First-principles data

formula, space group, functional, volume per atom [A^3/atom]
Li2MgGeSeS3, P1, HSE06 hybrid DFT, 21.7